Calculated properties

With ωB97M-V//r2SCAN+rVV10, we obtain for ClF3 adsorbed on bare anatase TiO2(101) (coverage 0.86 per nm², reacted: split into F2Cl (on O) and F (on Ti), 1 Cl-F bond opened) (remark: not checked against measurements; other products may be lower) a reactive adsorption energy from the gas (negative if exothermic) of -1.24 eV.
Calculations on AsH3 adsorbed on bare Pt(111) (coverage 0.94 per nm², reacted: split into As (on Pt) and 3 × H (on Pt), 3 As-H bonds opened) with rev-vdW-DF2 (remark: the same calculation in r2SCAN+rVV10 missed its lab check; other products may be lower) yield a reactive adsorption energy from the gas (negative if exothermic) of -3.73 eV.